formula, case, method, remark, "log10 of the net rate per site in s⁻¹, ignoring competing reactions (250 °C)", "log10 of the net rate per site in s⁻¹, ignoring competing reactions (400 °C)", "log10 of the net rate per site in s⁻¹, ignoring competing reactions (550 °C)"
amorphous Si₃N₄ with 4.3×10¹⁴ cm⁻² NH₂ and 4.3×10¹⁴ cm⁻² NH, "reaction N-H* + WCl5 → N-WCl4* + HCl at a full inhibitor layer of acetylacetone (enol) (bound by Hacac + NH2* → C5H7O2* + NH3; 3.4 per nm²), less one molecule per cell,, in-plane cell area 1.16 nm², pressure of the gas 10 Pa", transition-state theory on r²SCAN+rVV10, "not checked against measurements; from a constrained structure, not a true saddle; its edge-sharing tetrahedra may be unusually reactive; one patch of a glass that a learned potential made; the slab has a lower form; the true top may be higher; with estimated vibrations", -6.6, -4.3, -3.9